[PET-OMat-S (machine-learned potential)] Ba2Cu3As2O2 (#139) (remark: without LO-TO splitting): highest zone-center phonon = 384 cm⁻¹
[GGA-PBE] cubic BaNbO3, -1% (001) biaxial strain: density of states within about 0.2 eV of the Fermi level = 0.251 states/eV per atom, energy relative to the unstrained cell = 3.201 meV/atom, mean in-plane stress, positive in tension = -3.860 GPa
[PET-OMat-S+D3(BJ) (machine-learned potential)] vacancy-ordered double perovskite Cs2SnBr6 (Fm-3m): formation energy = -1.56 eV per atom
[GGA-PBEsol] BaCaSn2O6 (#38): formation energy = -2.28 eV per atom